First-principles data

At the HSE06 on r2SCAN geometries level, an O atom (bonded to 3 Ga; 3.99 Å from the defect) at an O vacancy holding one H (charge +1; as H on metal; the missing O was bonded to 1 In and 2 Ga; nearest metals Ga at 1.8 Å, In at 2.2 Å, Ga at 2.3 Å, Ga at 3.4 Å and Ga at 3.7 Å) in a-InGaO (In:Ga = 1:5) (remark: such values missed their lab check; a learned potential made the glass) shows a NQCC C_Q for ¹⁷O of 5.81 MHz. At the HSE06 on r2SCAN geometries level, a Zn atom (bonded to 4 O; 2.64 Å from the defect) at interstitial H (charge -1; as a hydroxyl; nearest metals Zn at 2.5 Å, In at 2.6 Å, Zn at 2.6 Å, In at 3.0 Å and Zn at 3.0 Å) in low-density a-InGaZnO$_{4}$ (ρ = 4.75 g/cm³) (remark: such values missed their lab check; a learned potential made the glass; it may ionize in a larger cell; metals trap two of the electrons, and in HSE06 such forms are almost never as stable as charge +1) shows a zinc-67 quadrupolar coupling C_Q of 26.2 MHz. At the r2SCAN+rVV10 level, SrHfO$_{3}$ (perovskite, 8 f.u.) with 1 Sc-for-Hf and 1 Ta-for-Hf substitutions (lowest-energy configuration found, relaxed to zero stress, space group P$\bar{1}$) (remark: not checked against measurements) shows a ⟨Sr–X⟩ bond length of 2.692 angstrom, a shortest Sr bond length of 2.498 angstrom, an effective coordination number of Sr of 8.4, a maximum atomic displacement of Sr relative to its ideal position of 0.18 angstrom, a ⟨Hf–X⟩ bond length of 2.075 angstrom and a shortest Hf bond length of 2.054 angstrom. According to r²SCAN, a Zn atom (bonded to 4 O; 3.22 Å from the defect) at an O vacancy holding two H (charge 0; as two H on metals; the missing O was bonded to 4 Zn; nearest metals Zn at 1.9 Å, Zn at 2.0 Å, Zn at 2.1 Å, Zn at 2.1 Å and Zn at 3.7 Å) in amorphous oxide with a metal composition of In:Ga:Zn = 1:1:4 (remark: not checked against measurements; a learned potential made the glass; includes a lasting rearrangement of the glass; with the core hole its sign may differ) has a Zn 1s binding energy shift without final-state effects, relative to the Zn average in the defect-free film of 0.46 eV and an initial-state Zn 1s core-level binding energy shift relative to the same atom in the defect-free structure of 0.10 eV. According to CCSD(T)//ωB97X-D3(BJ), the BiF$_{2}$⁻ + F dissociation channel of electron attachment to an isolated BiF$_{3}$ molecule (remark: not checked against measurements; a ground state's spin is unsure) has a thermodynamic threshold energy at 0 K of 2.72 eV. At the transition-state theory on rev-vdW-DF2//r2SCAN+rVV10 level, the reaction C3H9Si* + H2O → C3H10Si + OH* at a full inhibitor layer of (dimethylamino)trimethylsilane (bound by SiMe3(NMe2) → SiC3H9* + C2H6N*; 1.3 per nm²) on bare C54-TiSi2(001) (1.57 nm² cell, gas at 10 Pa) (remark: r2SCAN+rVV10 missed its lab check on layers' densities and losses; the slab has a lower form; with estimated vibrations) shows an Arrhenius activation energy referenced to the adsorbed state at 250 °C of 0.42 eV, a log10 of the surface reaction rate constant relative to the adsorbed state, k in s⁻¹, T = 250 °C of 8.2, a log10(k$_{rev}$/s⁻¹) at 250 °C of 3.2 and a log10 of the reaction probability at 250 °C of -2.2. According to ωB97M-V//ωB97X-D3(BJ), the gas-phase ion-pair formation e⁻ + TiCp(NH2)3 → TiCp(NH2)2⁺ + NH2⁻ + e⁻ (remark: not checked against measurements) has a thermodynamic threshold energy at 0 K of 8.70 eV. According to r2SCAN-D4//ωB97X-D3(BJ), gaseous AlCl2(NH3) (name: amminedichloroaluminium) (remark: not checked against measurements) has a vertical ionisation energy (VIE) of 7.44 eV, an adiabatic ionization energy of 6.23 eV, a VEA of 0.66 eV, an adiabatic electron affinity (optimised anion fragmented but still loosely held together) of 1.13 eV and a vertical detachment energy (VDE) of the anion as a loosely bound fragment complex of 2.85 eV. According to HSE06 on r2SCAN+rVV10 geometries, a Pca2_1 ZrO$_{2}$ (100) slab in vacuum (6 cation layers) (polar axis along c, 2 O replaced by NH on each surface per 26 Å² cell) (remark: not checked against measurements; sensitive to the arrangement of H) has an absolute vacuum-level difference between the two surfaces of 0.00 eV and a ΔIP vs. bare film (bulk VBM reference, mean of both surfaces) of -1.96 eV. According to transition-state theory on r2SCAN+rVV10, HfCl4 adsorbed on a full inhibitor layer of ethanol (bound by EtOH → C2H5O* + ½ H2; 5.9 per nm²) on clean Mo(110) (1.54 nm² supercell, gas pressure 10 Pa) (remark: not checked against measurements; with estimated vibrations) has a log10 of the equilibrium fractional coverage by the intact molecule at 250 °C, ignoring reactions of -9.5. According to optB88-vdW//rev-vdW-DF2, the reaction PF3* → PF2* + F* on Ir(111) (remark: the same calculation in rev-vdW-DF2 missed its lab check) has a forward barrier E$_{a}$,fwd, referenced to the adsorbed reactant of 1.38 eV and a TS energy vs. gas-phase reactant of -0.57 eV. According to transition-state theory on rev-vdW-DF2//r2SCAN+rVV10, the reaction Hf(NMe2)4 → Hf(NMe2)3* + NMe2* (Hf(NMe2)4 = tetrakis(dimethylamido)hafnium) at a full inhibitor layer of ethanol (bound by EtOH + OH* → C2H5O* + H2O; 3.4 per nm²), less one molecule per cell, on OH-terminated a-MoO$_{3}$ (4.1 OH/nm²) as a model for molybdenum native oxide (1.46 nm² supercell, gas pressure 10 Pa) (remark: not checked against measurements; a structure isn't fully relaxed; from a constrained structure, not a true saddle; its electronic state is in doubt; one patch of a glass that a learned potential made; with estimated vibrations) has a log10 of the surface reaction rate constant relative to the adsorbed state, k in s⁻¹, T = 250 °C of 7.9. According to HSE06, the ($\mathrm{C_{N}}$–$\mathrm{Ge_{Si}}$) defect complex in β-trisilicon tetranitride (charge 0, spin 1/2, on the N site with 3 Si at a mean 1.73 Å, about Cs symmetry, nucleus: C with 2 Si at 1.80 Å and 1 Ge at 1.86 Å, part of the defect and with the most spin) has an A$_{iso}$(¹³C) of 63.5 MHz, a ¹³C anisotropic hyperfine parameter b (A∥ = a + 2b) of 67.1 MHz, a Voronoi atomic spin population ρ of 0.743 electrons, a s-projected spin magnetization within the atom's PAW sphere of 0.022 electrons and a spin-up minus spin-down p occupation in the atom's PAW sphere of 0.375 electrons. According to ωB97M-V//ωB97X-D3(BJ), the reaction C$_{2}$F$_{5}$Cl(g) → C$_{2}$F$_{5}$(g) + Cl(g) (parent molecule: chloropentafluoroethane) (remark: not checked against measurements) has a dissociation energy at 0 K of 3.66 eV. According to r2SCAN+rVV10, AsH3 adsorbed on Si(100)-(2×1), with one Cl on each dimer atom (1.18 nm² cell) (remark: not checked against measurements) has a non-dissociative adsorption energy (negative if bound) of -0.15 eV. At the HSE06 on r2SCAN+rVV10 geometries level, CaTiO$_{3}$ with the perovskite structure (epitaxial (001) film, +1% in-plane biaxial strain, P1 symmetry) (remark: not checked against measurements) shows a calculated band gap of 4.07 eV. According to LDA, polar o-phase ZrO$_{2}$:Ce (12.5% of cations) with the Ce atoms clustered on neighbouring sites (0 GPa, relaxed Zr$_{28}$Ce$_{4}$O$_{64}$ supercell, single domain, 1-axis on the long axis, 3-axis on the polarization vector as defined from cubic fluorite) (remark: not checked against measurements) has a piezoelectric charge coefficient (d33) of -4.3 pm/V, a piezoelectric charge coefficient (d31) of 0.9 pm/V, a piezoelectric charge coefficient (d32) of -2.8 pm/V, a piezoelectric charge coefficient (d15) of -0.6 pm/V, a piezoelectric charge coefficient (d24) of 9.9 pm/V and a piezoelectric strain coefficient d33,f of a laterally clamped film, along c of -5.02 pm/V. At the PBEsol on r2SCAN+rVV10 geometries level, a rutile TiO$_{2}$ supercell (8 formula units) with 2 Te substituting for Ti (SQS, no configurational averaging, zero stress, space group: Cm, axes: ideal rutile cell, a ≤ b) (remark: not checked against measurements) shows an average titanium Born charge along a of 5.93 e, an avg. Ti Born effective charge (BEC, bb component) of 5.93 e, a mean cc component of the Born effective charge tensor of Ti of 7.20 e, an average tellurium Born charge along a of 5.85 e, an avg. Te Born effective charge (BEC, bb component) of 5.85 e and a mean cc component of the Born effective charge tensor of Te of 6.90 e. According to ωB97M-V/SMD//B3LYP-D4, aqueous-phase rupture of the Al–N linkage in Al(OH)$_{2}$(H$_{2}$O)-NHAl(OH)$_{2}$(H$_{2}$O), a cluster mimicking AlN, by a pair of HF molecules (route starting with metal binding of the new group, in 1 M pre-associated etchant with 3 extra explicit solvent waters) (remark: this method missed its lab check; rough, as its top isn't a saddle; the metal has fewer neighbors than in many solids, so may react far more easily than its film; the metal may hold too few waters; ωB97M-V's barriers on metals are below measured ones; forms with a further bridge, which can be much lower, were left out) has a Gibbs free energy barrier at 25 °C (largest rise from the reactants or any preceding minimum) of 58.7 kJ/mol and a lg(k/s⁻¹) per bond from Eyring theory at 25 °C and c(preassociated etchant) = 1 mol/L of 2.5. According to r2SCAN + Boltzmann transport with a constant relaxation time, GaPtLi$_{2}$ [F$\bar{4}$3m, no. 216] (r2SCAN-relaxed structure) (remark: this method missed its lab check on Hall coefficients for a constant mean free path; the mean Hall coefficient's sign depends on the scattering that is assumed) has an ordinary low-field Hall coefficient R$_{H}$ at 295 K (negative for electrons) of 0.641 ×10⁻¹⁰ m³/C. According to HSE06, lithium monoboride [P6$_{3}$/mmc, no. 194] (r2SCAN-relaxed structure) (remark: the lattice has imaginary phonons at 295 K in one or more functionals) has a ρ₀λ product along a (constant mean free path approximation) of 61.0 ×10⁻¹⁶ Ω m², a ρ₀λ product along c (constant mean free path approximation) of 7.60 ×10⁻¹⁶ Ω m² and a product of bulk resistivity and electron mean free path ρ$_{0λ}$ (constant λ, conductivity averaged over directions) of 18.3 ×10⁻¹⁶ Ω m². According to rev-vdW-DF2, the surface reaction Al(CH$_{3}$)Cl_ads → Al(CH$_{3}$)_ads + Cl_ads on single-crystal W(110) (remark: this method puts whole depositions too far uphill; a bond is so stretched that an adsorbate may be little more than its pieces) has a ΔE of reaction with adsorbates at infinite separation of -0.35 eV. At the ωB97M-V//ωB97X-D3(BJ) level, the gas-phase dissociative ionization e⁻ + Mo(NtBu)Br2 → Mo(NtBu)Br⁺ + Br + 2 e⁻ (remark: not checked against measurements) shows a thermodynamic threshold energy at 0 K of 10.83 eV. At the ωB97X-D3(BJ) level, gaseous LuH3 (name: lutetium trihydride) shows a center-to-ligand Lu-H separation of 1.946 angstrom and a H–Lu–H interatomic angle of 120 deg.